Calculated properties

UCo4B [P6/mmm] by TM (remark: doubtful) -> density of states within about 0.4 eV of the Fermi energy 1.038 states/eV per atom, spin polarisation near the Fermi level -38.70 %, maximum site-projected spin moment 1.737 Bohr magnetons
Mo2CrTaN4 [P-3m1] by MACE-MPA-0 (machine-learned potential) -> B0 396 GPa
CdZn7O8 [P3m1], biaxial ε∥ = +1%, (11-20) plane by MACE-MPA-0 (machine-learned potential) -> total energy per atom referenced to zero strain 1.375 meV atom⁻¹, mean in-plane stress σ∥ (positive = tensile) 1.719 GPa
SnGeSSe [Pm], [100], [001] shear strain component = +0.75% by LDA -> total energy per atom referenced to zero strain 0.108 meV atom⁻¹, shear stress σs 0.203 GPa
Pt4Cu3 [R3], -1% uniaxial deformation along [1-100] by PBEsol -> cell volume per atom 13.5 Å^3/atom
HfZr2S2Se4 [P3m1] by LDA -> cell volume per atom 22.7 Å^3/atom
CrMnRh4Al2 [P4/mmm] by OFR2 -> E_f -0.63 eV atom⁻¹
Bi5GeS4 [I4/m] by SevenNet-l3i5 (machine-learned potential) -> E_f -0.13 eV atom⁻¹
PbFI, two-dimensional (2D) nanosheet by HSE06 -> calculated minimum vertical band gap 3.633 eV, mean in-plane stiffness (2D Young's modulus) 45.98 N/m
La2FeGe4 [Amm2] by PET-OMat-S (machine-learned potential) -> lowest zone-center optical phonon frequency (negative if imaginary) 68.26 cm^-1
MgMnSe2 [P-4m2] by LMBJ -> maximum site-projected spin moment 4.262 Bohr magnetons
Al5InP2As4 [P3m1], +1% uniaxial deformation along [1-100] by PET-OMAD-S (machine-learned potential) -> total energy per atom referenced to zero strain 0.665 meV atom⁻¹, longitudinal stress in uniaxial tension (+) or compression (−) 0.938 GPa
CsIBr6 [P-1], started as P-1 by HSE06 (remark: doubtful: it relaxed to a cell whose proportions differ from the given one's by over 8%) -> calculated E_gap 3.02 eV
BaIn6Si2 [P4/mmm] by HSE06 (remark: without LO-TO splitting) -> maximum zone-center phonon frequency (no LO-TO splitting) 394 cm^-1
NbSn2 [P6422] by PBEsol -> density of states within about 0.2 eV of the Fermi energy 0.572 states/eV per atom
CsPtF6 [R-3m], -3% uniaxial deformation along [1-100] by v2-sregTM (remark: doubtful: the cells may differ in a second way, such as a distortion that only some of them made, so their differences needn't come from the stated change) -> density of states within about 0.2 eV of the Fermi energy 1.555 states/eV per atom
Hf5RhRu4 [P4/mmm] by r2SCAN -> ρ 13.82 g/cm3, mean NN distance 2.788 Å, lattice constant a 3.237 Å, lattice parameter c 16.05 Å, average distance from the Ru site to its 8 nearest neighbors 2.795 Å
Hf4WN4 [I4/m], biaxial ε∥ = +3.6%, (100) plane by OFR2 -> density of states within about 0.2 eV of the Fermi energy 0.203 states/eV per atom
ZrSeTe [P3m1] by rev-vdW-DF2 -> cell volume per atom 27.6 Å^3/atom
Mn8Ga [I4/mmm] by optPBE-vdW (remark: doubtful: it includes the strain energy of another functional's geometry) -> E_f 0.02 eV atom⁻¹
NbHf2Te3SSe2 [Cm] by rVV10 -> lowest zone-center optical phonon frequency (negative if imaginary) 42.71 cm^-1
TaCoIrNi [Pmmm] by PBEsol+SOC -> calculated E_gap 0.00 eV
GaAl4BSb6 [P3m1] by PBEsol -> B0 57 GPa
C26H12Te8 [P-1] by vdW-DF-cx -> calculated E_gap 1.22 eV